With r2SCAN molecular dynamics, we obtain for the recoil ejection of Hf(NH3) from the surface of aminated monoclinic HfO2(001), with 3.8 bridging NH2 and 3.8 bridging OH per nm², then modified (added HF: 0.9 per nm²) (outward normal recoil of the entire Hf(NH3) group, E = 19.27 eV (5 Hf-O + 1 Hf-F bonds to the substrate, Hf depth 2.72 Å from the topmost atom), 1.06 nm² lateral cell, 0 K, 1 trajectory, ejected fragment = kicked atoms + ligands carried along − any that split off) (remark: may be off, as the trajectory didn't conserve energy well) a rise of the departing fragment at a time of 412.73 fs of 6.50 Å and a rise of the departing fragment at a time of 442.15 fs of 7.21 Å.